Computed values

With r²SCAN+rVV10, we obtain for Cr(CO)6 adsorbed on Ru(0001) precovered with 1 ML H in fcc hollows (molecular adsorption, coverage 0.99 nm⁻²) a shortest nonbonded distance from adsorbate O to surface Ru of 3.54 Å.